Computed values

Within PET-OMat-S (machine-learned potential), hexagonal PtNi5 [P-6m2, no. 187] (+0.75% biaxial strain in the (0001) plane) is found to have an elastic strain energy of 1.590 meV atom⁻¹ and an average in-plane normal stress (+ tensile, − compressive) of 2.817 GPa.